First-principles data

We ran WC on a neutral ruthenium-on-gallium antisite (Ru_Ga) in YRu2Ga2B [#123] (24-atom cell) and found that its near-Fermi-level density of states (DOS, window half-width ≈ 0.4 eV) is 0.497 states/eV per atom.
When a neutral molybdenum-on-tellurium antisite (Mo_Te) in W3MoSe6Te2 [#44] (24-atom cell) is calculated with r2SCAN+rVV10, the average outward displacement of the defect's nearest neighbors is -0.134 Å and the maximum host-atom displacement is 0.163 Å.